CaLaCo2 in Amm2 by r2SCAN meta-GGA => mean atomic volume 23.5 Å^3/atom